[WC] CaZrF6 (Cmme), neutral Ca-on-Zr antisite, 32-atom cell, from the pure elements (remark: doubtful: it includes the strain energy of another functional's geometry): E_f = 8.56 eV
[HSE06 hybrid DFT] Ba₂BrF₂I (P4mm), neutral V_{Br} defect, 24-atom cell, from the pure elements (remark: doubtful: it includes the strain energy of another functional's geometry): E_f = 4.26 eV
[MACE-MPA-0+D3(BJ) (machine-learned potential)] CdO₃SnZn (P2₁/m), neutral Zn_{Cd} defect, 24-atom cell, from the pure elements (remark: doubtful: it relaxed to a cell whose proportions differ from the given one's by over 8%): E_f = 0.06 eV
[r2SCAN meta-GGA] CdMg₂Se₅Zn₂ (P1), neutral V_{Se} defect (next to 4 Mg), 30-atom cell, from the pure elements: E_f = 4.46 eV
[r2SCAN+SOC] Te₃Ti₂ (R-3), neutral V_{Ti} defect (6-fold site), 30-atom cell, Te-rich (remark: doubtful: it includes the strain energy of another functional's geometry): E_f = -0.55 eV
[DFT-LDA] Ag₅La₃Zn₆ (C2/m), neutral V_{La} defect (18-fold site), 28-atom cell, from the pure elements (remark: doubtful: it includes the strain energy of another functional's geometry): E_f = 2.99 eV
[HSE06 hybrid DFT] In₇Y (Fm-3m), neutral Oᵢ defect, 32-atom cell, Y-rich (remark: doubtful: it includes the strain energy of another functional's geometry): E_f = -2.30 eV
[r2SCAN meta-GGA] Sc2Rh5AlB2 (P4/mbm), neutral Rh-on-Al antisite, 40-atom cell, from the pure elements: E_f = 3.29 eV
[DFT (PBEsol)] GeSn (P3m1), neutral Snᵢ defect, 36-atom cell, Ge-rich (remark: doubtful: the cell, or its vacuum, may be too small for this result): E_f = 1.02 eV
[r2SCAN meta-GGA] Ca₂O₆SrTe (R-3), neutral Sr_{Ca} defect, 40-atom cell, from the pure elements: E_f = 0.05 eV
[r2SCAN meta-GGA] Al₄Li₃Mg (P-4m2), neutral V_{Mg} defect, 32-atom cell, from the pure elements: E_f = -0.43 eV
[r2SCAN meta-GGA] HfFe4Pt (F-43m), neutral Hf vacancy, 24-atom cell, from the pure elements: E_f = 3.97 eV